Calculated properties

formula & space group & system & theory & remark & result \\
\hline
lithium selenogallate & I-42d & - & DFT (PBEsol) & - & softest optical mode frequency at q = 0 (negative if unstable) 66.53 cm^-1; ε$_{∞}$ (isotropic average) 5.998; mean long-wavelength refractive index 2.449; double refraction (n$_{e}$ − n$_{o}$) 0.097 \\
NbPdAl & P6$_{3}$/mmc & - & DFT (PBEsol) & - & elastic constant C$_{33}$ 264.0 GPa; elastic constant C$_{44}$ 34.92 GPa; isotropically averaged Drude plasma energy 5.108 eV; Drude plasma frequency for light polarized in the basal plane 3.493 eV; c-axis unscreened plasma energy 7.340 eV; orientation-averaged ρλ product 9.566 10⁻¹⁶ Ω m² \\
DyCoSi$_{3}$ & I4mm & - & HSE12s & - & computed band gap 0.00 eV \\
Ba$_{2}$ZnAu & P3m1 & - & r2SCAN meta-GGA & doubtful & average electron speed at the Fermi level 2.433 10⁵ m/s \\
KAg$_{2}$CuO$_{2}$ & I4/mmm & lattice parameters set to KNa$_{2}$CuO$_{2}$ values & r2SCAN meta-GGA & - & nearest-neighbor distance averaged over all atoms 2.145 angstrom; Ag-site bond length averaged over the 4 nearest neighbours 2.357 angstrom \\
half-Heusler HfPtGe & F-43m & uniaxial [001] strain of +3.6%, laterally clamped & HSE06 hybrid DFT & without LO-TO splitting & top zone-centre optical mode 178 cm^-1 \\
SnHfO$_{4}$ & Pmmm & lattice parameters set to SnGeO$_{4}$ values & MACE-MPA-0+D3(BJ) (machine-learned potential) & without LO-TO splitting & top zone-centre optical mode 915 cm^-1 \\
ordered Mg$_{0.5}$Zn$_{0.5}$S & P3m1 & - & DFT (PBEsol) & - & softest optical mode frequency at q = 0 (negative if unstable) 71.16 cm^-1; κ$_{l}$,avg (300 K) 14.98 W/(m K); κ$_{lat}$ ⊥ c at room temperature 16.18 W/(m K); κ$_{ph}$ ∥ c at room temperature 12.58 W/(m K); mean phonon thermal conductivity κ$_{ph}$ at room temperature, excluding phonon-isotope scattering 15.58 W/(m K) \\